Calculated properties

We ran rev-vdW-DF2 on Rh(cyclo[C(CH2)CHCHCHCH]) adsorbed on Rh(111) (remark: this method missed its lab check) and found that its E_form (ref. Rh(s), CH₄(g), H₂(g)) is 5.69 eV.
We ran optB88-vdW//rev-vdW-DF2 on OH adsorbed on a (111) iridium surface already carrying 1.9 ethylcyclopentadienyl ligands per square nanometer (1.61 nm² cell) (remark: the same calculation in rev-vdW-DF2 missed its lab check on clean surfaces) and found that its formation energy (reference species: H₂O(g), H₂(g)) is 0.08 eV.
We ran rev-vdW-DF2 on Ni(Me-amd) adsorbed on Al/Ni-terminated NiAl(110) precovered with 12.8 Al per nm² (0.94 nm² cell, Me-amd: N,N'-dimethylacetamidinate) (remark: this method missed its lab check on clean surfaces) and found that its ΔE_form (ref. Ni(s), CH₄(g), NH₃(g), H₂(g)) is 2.14 eV and its shift in adsorption energy vs. the clean surface (positive if weaker) is -1.77 eV.
We ran r2SCAN+rVV10//rev-vdW-DF2 on cyclo-[C(CH(CH₃)₂)CHCC(CH₃)(O)CHCH] on Ru(101̄5) (remark: the same calculation in rev-vdW-DF2 missed its lab check) and found that its formation energy relative to CH₄(g), H₂O(g) and H₂(g) is 7.58 eV.
When N on O's site in amorphous In-Zn oxide (In:Zn = 1:5) (at an O site originally bonded to Zn at 1.95 Å, Zn at 1.96 Å, Zn at 1.96 Å, Zn at 2.01 Å, Fermi level at the conduction band minimum, against ½N2 and ½O2) is calculated with r2SCAN meta-GGA (remark: a learned potential made the glass; not checked against measurements, and a related check on crystals missed; one site in one model), the E_f (q = +1) is 5.06 eV and the E_f (q = -1) is 4.21 eV.
We ran rev-vdW-DF2 on CNH2 adsorbed on Si-terminated IrSi(011) (axes b < a < c) (remark: this method missed its lab check) and found that its formation energy relative to CH₄(g), NH₃(g) and H₂(g) is 1.42 eV.
When C2 on the (321) surface of molybdenum is calculated with RPBE//rev-vdW-DF2 (remark: the same calculation in rev-vdW-DF2 missed its lab check), the formation energy (reference species: CH₄(g), H₂(g)) is 2.33 eV.
We ran r2SCAN+rVV10//rev-vdW-DF2 on adsorbed B2 on Al/Rh-terminated RhAl(110) (remark: the same calculation in rev-vdW-DF2 missed its lab check) and found that its formation energy (reference species: BH₃(g), H₂(g)) is -0.65 eV.
When interstitial O in amorphous InGaZnO4 of low density (5.53 g/cm³) (at a site where it rests at charge 0 as a peroxide ion, with O bonded to Zn at 1.98 Å, In at 2.17 Å, and O bonded to Ga at 1.99 Å, Zn at 2.05 Å, In at 2.57 Å, Fermi level at the conduction band minimum, against ½O2) is calculated with HSE06 (relaxed in HSE06) (remark: a learned potential made the glass; not checked against measurements, and a related check on crystals missed; one site in one model), the E_f (q = 0) is 1.01 eV, the E_f (q = -1) is 0.43 eV and the E_f (q = -2) is -0.83 eV.
We ran HISS on the O-site Cl dopant in a-In₂O₃ (at an O site originally bonded to In at 2.09 Å, In at 2.14 Å, In at 2.21 Å, In at 2.27 Å, Fermi level at the conduction band minimum, against ½Cl2 and ½O2) (remark: a learned potential made the glass; not checked against measurements; one site in one model; includes a lasting rearrangement of the glass) and found that its E_f (q = -1) is 3.83 eV.
We ran r2SCAN+rVV10//rev-vdW-DF2 on cyclo[CH(SiH2)CHCHCHCH] adsorbed on Si/Ti-terminated C54-TiSi2(131) (axes a < b < c) (remark: the same calculation in rev-vdW-DF2 missed its lab check; an adsorbate has partly split; some starts fell apart, so it may be short-lived) and found that its formation energy relative to SiH₄(g), CH₄(g) and H₂(g) is 4.42 eV.
When a substitutional fluorine impurity (F_O) in amorphous In-Ga-Zn-O of composition In:Ga:Zn = 2:3:1 (at an O site originally bonded to In at 2.05 Å, In at 2.08 Å, In at 2.11 Å, Fermi level at the conduction band minimum, against ½F2 and ½O2) is calculated with HSE06 (relaxed in HSE06) (remark: a learned potential made the glass; not checked against measurements; one site in one model; the glass itself moved as HSE06 relaxed it), the E_f (q = +1) is -1.25 eV.
We ran HSE06 (relaxed in HSE06) on Cl interstitial in 1:3:6 (In:Ga:Zn) amorphous In-Ga-Zn oxide (mean over sites, Fermi level at the conduction band minimum, against ½Cl2) (remark: a learned potential made the glass; not checked against measurements) and found that its E_f (q = -1) is -1.15 eV.
We ran HISS on a substitutional chlorine impurity (Cl_O) in amorphous In-Ga-Zn-O of composition In:Ga:Zn = 1:3:2 (at an O site originally bonded to Ga at 1.79 Å, Zn at 1.94 Å, Zn at 2.10 Å, In at 2.41 Å, Fermi level at the conduction band minimum, against ½Cl2 and ½O2) (remark: a learned potential made the glass; not checked against measurements; one site in one model; the ion has left its site, so it's more like an interstitial near a neutral vacancy) and found that its E_f (q = -1) is 1.85 eV.
We ran rev-vdW-DF2 on SiCl₂CH₃ on Si-terminated tetragonal WSi₂(112) (remark: this method missed its lab check; some starts fell apart, so it may be short-lived) and found that its energy of formation from CH₄(g), SiH₄(g), HCl(g) and H₂(g) is -2.62 eV.
We ran optB88-vdW//rev-vdW-DF2 on Ti(cyclo[CCHCHCHCH])(N(CH3)2)3 adsorbed on N/Ti-terminated TiN(100) (remark: the same calculation in rev-vdW-DF2 missed its lab check) and found that its ΔE_form (ref. Ti(s), CH₄(g), NH₃(g), H₂(g)) is 6.85 eV.